First-principles data

formula; space group; method; result
Au4ZnIn2Sn3; P3m1; r²SCAN; resistivity–mean free path product along the worst axis 35.2 ×10⁻¹⁶ Ω m²
HfCo2Au; P4/mmm; r²SCAN; "volume-normalised absorption cross-section of a small spherical particle in water over 400–700 nm 7.8 μm²/μm³; volume-normalised absorption cross-section of a small spherical particle in water over 700–1350 nm 2.4 μm²/μm³"